Calculated properties

- Mn2Au4Cu3 intermetallic (C2/m): hybrid DFT (HSE06) density of states within about 0.2 eV of the Fermi energy 0.237 states/eV per atom, spin polarization ratio near the Fermi energy -5.91 %, maximum atom-resolved spin moment 4.493 Bohr magnetons
- rubidium magnesium zinc fluoride (Rb2MgZnF6) (Fm-3m): DFT (PBEsol) conduction-band effective mass 0.49 m0
- rhenium hexachloride (P-31m): r²SCAN+rVV10 density of states within about 0.2 eV of the Fermi energy 0.488 states/eV per atom, spin polarization ratio near the Fermi energy 99.74 %, maximum atom-resolved spin moment 0.933 Bohr magnetons
- magnesium cadmium mercury telluride (MgCdHg2Te4) (P3m1): PBEsol0 (remark: doubtful: differences from other cells or methods may come from unequal k-meshes, smearings or other settings) calculated minimum direct band gap 1.206 eV
- boron tribromide (P63/m), P = 8 GPa: PBEsol+D3 bulk modulus 50 GPa
- indium gallium antimonide (InGa2Sb3) (Imm2), at the lattice parameters of InAl2Sb3: DFT (r2SCAN) ⟨dNN⟩ 2.694 Å, ⟨d⟩ from the Ga site to its 4 NNs 2.680 Å
- ZnCdSeTe (R3m): PBEsol0 atomic volume 28 Å3/atom
- HgGaBr4 (P-1): TASK calculated minimum direct band gap 3.354 eV
- titanium vanadium carbide (TiV2C2) (R-3m): BEEF-vdW atomic volume 11 Å3/atom
- NbPt5Zn2 intermetallic (I4/mmm): MS-PBEl density of states within about 0.2 eV of the Fermi energy 0.400 states/eV per atom
- La3Rh2ZnGa2 intermetallic (Imm2): DFT (PBEsol) density of states within about 0.4 eV of the Fermi energy 0.774 states/eV per atom, energy relative to the ordered Amm2 structure 0.459 meV atom⁻¹
- C3H20N4S10 (Fmm2): HSE06+D3(BJ) conduction-band effective mass 0.97 m0